Calculations on Y₈ZnAl₂ (C2/m) with SevenNet-l3i5 (machine-learned potential) (remark: doubtful: it relaxed to a cell whose proportions differ from the given one's by over 8%) yield a shear modulus (Hill average) of 10.37 GPa, a Young's modulus (Hill average) of 29.00 GPa, a Poisson's ratio (Hill average) of 0.398, a longitudinal speed of sound in a polycrystal of 3.656 km/s, a transverse speed of sound in a polycrystal of 1.507 km/s and an elastic Debye temperature of 168.3 K. With MACE-MPA-0 (machine-learned potential), we obtain for TiMnRhCo (F-43m) a shear modulus (Hill average) of 62.57 GPa, a Young's modulus (Hill average) of 169.4 GPa, an elastic constant C11 of 237.6 GPa, an elastic constant C12 of 170.7 GPa, an elastic constant C44 of 95.07 GPa and a Poisson's ratio (Hill average) of 0.354. Calculations on CoRh₂Pd₁₂ (C2/m) with SevenNet-0 (machine-learned potential) yield a shear modulus (Hill average) of 48.25 GPa, a Young's modulus (Hill average) of 132.2 GPa, a highest zone-centre vibration of the computed cell of 176.0 cm⁻¹, an energy of mixing from RhPd4 and CoPd4 in the R-3m structure of 2.932 meV/atom, a Poisson's ratio (Hill average) of 0.370 and a longitudinal speed of sound in a polycrystal of 4.544 km/s. With SevenNet-0 (machine-learned potential), we obtain for SnSi₇C₈ (R3m) a shear modulus (Hill average) of 106.4 GPa, a Young's modulus (Hill average) of 268.9 GPa, an elastic constant C11 of 332.3 GPa, an elastic constant C12 of 119.2 GPa, an elastic constant C13 of 104.6 GPa and an elastic constant C33 of 386.1 GPa. Calculations on Ba₂VSe₃S (P2₁) with PET-OMat-S (machine-learned potential) yield a shear modulus (Hill average) of 12.64 GPa, a Young's modulus (Hill average) of 32.58 GPa, a highest zone-centre vibration of the computed cell of 422.6 cm⁻¹, an energy of mixing from Ba2VS4 and Ba2VSe4 in the P21/m structure of -4.056 meV/atom, a Poisson's ratio (Hill average) of 0.288 and a longitudinal speed of sound in a polycrystal of 3.055 km/s. Calculations on Ru4Ni3PtAl8 (I4/mmm) with SevenNet-l3i5 (machine-learned potential) yield a shear modulus (Hill average) of 55.50 GPa, a Young's modulus (Hill average) of 151.5 GPa, a highest zone-centre vibration of the computed cell of 426.4 cm⁻¹, an energy of mixing from RuPtAl2 and RuNiAl2 in the P4/mmm structure of -6.108 meV/atom, a Poisson's ratio (Hill average) of 0.365 and a longitudinal speed of sound in a polycrystal of 5.776 km/s. With DFT (PBEsol), we obtain for Zn₂SSe (I4̄2d) a shear modulus (Hill average) of 31.52 GPa, a Young's modulus (Hill average) of 82.47 GPa, an elastic constant C11 of 97.41 GPa, an elastic constant C12 of 58.63 GPa, an elastic constant C13 of 58.92 GPa and an elastic constant C33 of 97.74 GPa. With BEEF-vdW, we obtain for SrMgZnF₆ (P312) a shear modulus (Hill average) of 28.49 GPa, a Young's modulus (Hill average) of 74.47 GPa, a highest zone-centre vibration of the computed cell of 422.1 cm⁻¹, a Poisson's ratio (Hill average) of 0.307, a longitudinal speed of sound in a polycrystal of 5.306 km/s and a transverse speed of sound in a polycrystal of 2.801 km/s. With PET-MAD-S 1.6 (machine-learned potential), we obtain for GaAl₄Sb₅ (I4̄m2) a shear modulus (Hill average) of 26.56 GPa, a Young's modulus (Hill average) of 67.79 GPa, an elastic constant C11 of 91.57 GPa, an elastic constant C12 of 21.14 GPa, an elastic constant C13 of 38.82 GPa and an elastic constant C33 of 74.04 GPa. Calculations on CaYAuSn (F4̄3m) with PET-MAD-S 1.6 (machine-learned potential) yield a shear modulus (Hill average) of 31.29 GPa, a Young's modulus (Hill average) of 80.12 GPa, an elastic constant C11 of 110.3 GPa, an elastic constant C12 of 36.09 GPa, an elastic constant C44 of 27.92 GPa and a Poisson's ratio (Hill average) of 0.280. Calculations on BaSrTi₂O₆ (R3m) with SevenNet-l3i5 (machine-learned potential) yield a shear modulus (Hill average) of 39.64 GPa, a Young's modulus (Hill average) of 105.8 GPa, an elastic constant C11 of 232.7 GPa, an elastic constant C12 of 74.19 GPa, an elastic constant C13 of 38.48 GPa and an elastic constant C33 of 198.8 GPa. With MACE-MPA-0 (machine-learned potential), we obtain for Cu₃NiTe₃Se (R3m) a shear modulus (Hill average) of 9.02 GPa, a Young's modulus (Hill average) of 23.20 GPa, a highest zone-centre vibration of the computed cell of 200.2 cm⁻¹, an energy of mixing from Cu3NiTe4 and Cu3NiSe4 in the P-43m structure of -7.244 meV/atom, a Poisson's ratio (Hill average) of 0.286 and a longitudinal speed of sound in a polycrystal of 2.232 km/s. Calculations on MgHg₂SeTe₂ (Cm) with PET-MAD-S 1.6 (machine-learned potential) yield a shear modulus (Hill average) of 12.32 GPa, a Young's modulus (Hill average) of 33.58 GPa, a Poisson's ratio (Hill average) of 0.363, a longitudinal speed of sound in a polycrystal of 2.987 km/s, a transverse speed of sound in a polycrystal of 1.386 km/s and an elastic Debye temperature of 145.2 K. With SevenNet-l3i5 (machine-learned potential), we obtain for Sc4IrNi2 (R-3m) a shear modulus (Hill average) of 24.92 GPa, a Young's modulus (Hill average) of 68.52 GPa, an elastic constant C11 of 127.2 GPa, an elastic constant C12 of 83.84 GPa, an elastic constant C13 of 75.95 GPa and an elastic constant C33 of 104.6 GPa. Calculations on Cu4In5Sn3 (I-42m) with MACE-MPA-0 (machine-learned potential) yield a shear modulus (Hill average) of 17.60 GPa, a Young's modulus (Hill average) of 47.85 GPa, an elastic constant C11 of 85.36 GPa, an elastic constant C12 of 42.01 GPa, an elastic constant C13 of 42.20 GPa and an elastic constant C33 of 85.04 GPa. Calculations on Ba₃Zn₂SnPb₃ (Cm) with PET-OMAD-S (machine-learned potential) yield a shear modulus (Hill average) of 16.48 GPa, a Young's modulus (Hill average) of 40.98 GPa, a highest zone-centre vibration of the computed cell of 146.3 cm⁻¹, a Poisson's ratio (Hill average) of 0.243, a longitudinal speed of sound in a polycrystal of 2.538 km/s and a transverse speed of sound in a polycrystal of 1.478 km/s. Calculations on Si₅GeC₄ (Imm2) with PET-OMat-S (machine-learned potential) yield a shear modulus (Hill average) of 128.6 GPa, a Young's modulus (Hill average) of 305.6 GPa, a highest zone-centre vibration of the computed cell of 807.7 cm⁻¹, an energy of mixing from Ge3C2 and Si3C2 in the Imm2 structure of -56.71 meV/atom, a Poisson's ratio (Hill average) of 0.189 and a Vickers hardness (empirical estimate) of 19.41 GPa. With PET-MAD-S 1.6 (machine-learned potential), we obtain for KHBr₂ (I4/mcm) a shear modulus (Hill average) of 7.95 GPa, a Young's modulus (Hill average) of 19.99 GPa, an elastic constant C11 of 28.87 GPa, an elastic constant C12 of 13.07 GPa, an elastic constant C13 of 7.20 GPa and an elastic constant C33 of 17.03 GPa. Calculations on YNbN₂O (Pmc2₁) with HSE12+SOC yield a shear modulus (Hill average) of 73.85 GPa, a Young's modulus (Hill average) of 195.4 GPa, a Poisson's ratio (Hill average) of 0.323, a longitudinal speed of sound in a polycrystal of 6.954 km/s, a transverse speed of sound in a polycrystal of 3.557 km/s and an elastic Debye temperature of 506.5 K. With SevenNet-l3i5 (machine-learned potential), we obtain for rhombohedral BaTiO₃ a shear modulus (Hill average) of 36.63 GPa, a Young's modulus (Hill average) of 97.31 GPa, an elastic constant C11 of 214.1 GPa, an elastic constant C12 of 63.48 GPa, an elastic constant C13 of 27.24 GPa and an elastic constant C33 of 192.5 GPa. Experimentally, BaTiO3 (P4mm) has a Young's modulus of 110 GPa (ceramic, poled). Experimentally, BaTiO3 (tetragonal, P4mm) has a shear modulus of 67 GPa (polycrystal, 293 K, isotropic average from single-crystal data). Calculations on KSO₄ (P1̄) with DFT (PBEsol) yield a shear modulus (Hill average) of 10.05 GPa, a Young's modulus (Hill average) of 25.39 GPa, a Poisson's ratio (Hill average) of 0.262, a longitudinal speed of sound in a polycrystal of 3.599 km/s, a transverse speed of sound in a polycrystal of 2.043 km/s and an elastic Debye temperature of 271.1 K. With PET-OMat-S (machine-learned potential), we obtain for PtNiAl₃ (P3m1) a shear modulus (Hill average) of 76.20 GPa, a Young's modulus (Hill average) of 193.4 GPa, an elastic constant C11 of 228.3 GPa, an elastic constant C12 of 97.01 GPa, an elastic constant C13 of 80.74 GPa and an elastic constant C33 of 287.9 GPa. With r2SCAN meta-GGA, we obtain for MnAlSi (I4mm) a shear modulus (Hill average) of 153.7 GPa, a Young's modulus (Hill average) of 362.4 GPa, an elastic constant C11 of 342.9 GPa, an elastic constant C12 of 110.2 GPa and an elastic constant C13 of 120.0 GPa. Calculations on Ti5NiGa4 (P4/mmm) with MACE-MPA-0 (machine-learned potential) yield a shear modulus (Hill average) of 61.95 GPa, a Young's modulus (Hill average) of 159.6 GPa, an elastic constant C11 of 195.9 GPa, an elastic constant C12 of 66.49 GPa, an elastic constant C13 of 106.6 GPa and an elastic constant C33 of 181.5 GPa.